{"compound": "AgCdInS3", "space_group": "C222_1", "system": "start: r²SCAN, carriers: holes", "method": "G0W0@r2SCAN", "single-shot GW effective mass of holes in the lightest direction [m_e]": 0.89, "hole mass mh at the G_0W_0 level (max. over directions) [m_e]": 1.12, "assured valence-band density of states effective mass in the G0W0 approximation [m_e]": 1.20, "G0W0 Fermi surface complexity factor for holes": 1.3, "assured Fermi surface complexity factor for holes from G0W0": 1.3}
{"compound": "InSbTe3", "space_group": "R3m", "system": "start: HSE06, carriers: holes", "method": "G0W0@HSE06", "single-shot GW effective mass of holes in the lightest direction [m_e]": 0.26, "hole mass mh at the G_0W_0 level (max. over directions) [m_e]": 0.30, "assured valence-band density of states effective mass in the G0W0 approximation [m_e]": 0.57, "G0W0 Fermi surface complexity factor for holes": 3.0, "assured Fermi surface complexity factor for holes from G0W0": 3.0}